Computed values

Calculations on Co₅Ge₃ (P6₃/mcm) with DFT (r2SCAN) yield a net magnetic moment μ of 0.7 μB/atom. With hybrid DFT (HSE06), we obtain for Oᵢ[0] in Nb₃Pd₂ (I4/mmm) (25-atom cell, Pd-rich) (remark: doubtful: it includes the strain energy of another functional's geometry) a formation enthalpy of -3.2 eV. Calculations on a neutral Sc-on-Tl antisite (site 2 of 2) in RbScTl2I6 (R3) (30-atom cell, from the pure elements) with BLYP (remark: doubtful: it includes the strain energy of another functional's geometry) yield a formation enthalpy of 0.2 eV. Calculations on the MgRhZr (001) surface (Pnma) (16.3 Å film) with DFT (PBEsol) yield an electronic density of states near the Fermi level (within about 0.2 eV) of 0.696 states/eV per atom. Calculations on the AlCNNb (112̄0) surface (P3m1) (4.8 Å film) with DFT (r2SCAN) yield a work function Φ of 3.4 eV. Calculations on the Ca₂RaSb₂ (112̄0) surface (P3̄m1) (10.3 Å film) with DFT (PBEsol) yield an E_vac − E_CBM of 2.6 eV. Calculations on the layered LiMoO₂ (101̄0) surface (R3̄m) (5.6 Å film) with DFT (r2SCAN) yield a mean NN distance of 1.922 Å, a geometric slab thickness excluding atomic radii of 5.044 Å and a minimum nearest-neighbour distance of 1.785 Å. Calculations on Ta_W (site 1 of 2) in O₈W₃ (P2/c) (1 in 12) with DFT (PBEsol) yield an electronic density of states near the Fermi level (within about 0.4 eV) of 0.394 states/eV per atom. Calculations on AgB₄Ni₇ (Amm2) (far pair) with SCAN+rVV10 yield an electronic density of states near the Fermi level (within about 0.4 eV) of 0.538 states/eV per atom. With r2SCAN+rVV10, we obtain for Sb_V (site 1 of 2) in S₈TaV₂W (Pmm2) (1 in 4) (remark: doubtful) a total magnetization of the cell of 3.162 Bohr magnetons. Calculations on Te_P in HfP₂S₆ (Fdd2) (1 in 8) with TPSSh yield a theoretical maximum gap around the Fermi energy of 1.222 eV, a theoretical energy separation between the highest filled and lowest empty states of 1.126 eV, a total magnetization of the cell of 1 Bohr magnetons and a maximum local spin moment of 0.179 Bohr magnetons. With DFT (r2SCAN), we obtain for Ti_Ta (site 1 of 2) in CN₄Ta₃V₂ (P6̄m2) (1 in 12) a lattice parameter a of 2.888 Å, a c-axis length of 13.87 Å, an average nearest-neighbor distance at the 6-coordinate dopant site of 2.186 Å and a relative change in volume per atom of -0.586 %. Calculations on Fe_Al (6-fold site) in Al₃Pt₂ (P3̄m1) (1 in 18) with DFT (r2SCAN) yield a lattice parameter a of 4.209 Å, a c-axis length of 5.196 Å, an average nearest-neighbor distance at the 6-coordinate dopant site of 2.582 Å and a relative change in volume per atom of 0.037 %. With DFT (r2SCAN), we obtain for AlIr₈ (I4/mmm) an electronic density of states near the Fermi level (within about 0.2 eV) of 1.020 states/eV per atom. With DFT (PBEsol), we obtain for the Br₂Cl₄Cs₂Sn (100) surface (I4/mmm) (3.8 Å film) a γ_surf of 0.1 J/m^2. Calculations on a neutral Pt-on-Pd antisite in FePtPdNi5 (Pmmm) (32-atom cell, from the pure elements) with r2SCAN+rVV10 yield a formation enthalpy of -0.4 eV. Calculations on CdPbSn₂Te₄ (C2/m) with DFT (PBEsol) (remark: without LO-TO splitting) yield a highest phonon wavenumber at q = 0 (without LO–TO splitting) of 116 cm-1. Calculations on a neutral H interstitial in Zr5Cu3 (P4/mmm) (32-atom cell, Cu-rich) with hybrid DFT (HSE06) (remark: doubtful: it includes the strain energy of another functional's geometry) yield a formation enthalpy of -0.7 eV. Calculations on ClI₅K₂Mn (I4mm) with PET-OMat-S (machine-learned potential) yield a Γ-point frequency of the computational cell's topmost phonon branch of 303.9 cm-1. With HISS+SOC, we obtain for the C₂Ga₂MoTa₃ (112̄0) surface (P3m1) (7.7 Å film) (remark: doubtful: it includes the strain energy of another functional's geometry) a γ_surf of 2.8 J/m^2. Calculations on Hf₂NbS₈Sn (P2/m) with TM yield an electronic density of states near the Fermi level (within about 0.4 eV) of 0.275 states/eV per atom. Calculations on Bi_Mg (site 1 of 3) in ordered Mg₀.₃₇₅Cd₀.₁₂₅Zn₀.₅S (P3m1) (1 in 9) with hybrid DFT (HSE06) yield a theoretical maximum gap around the Fermi energy of 1.563 eV and a theoretical energy separation between the highest filled and lowest empty states of 0.000 eV. With DFT (PBEsol), we obtain for the ferrous fluoride (110) surface (C2/m) (12.0 Å film) (remark: not the ground state) a net magnetic moment μ of 1.3 μB/atom. Calculations on the (11-20) surface of FePd3 (R-3m) (8.2 Å film) with r2SCAN+rVV10 yield a γ_surf of 2.2 J/m^2.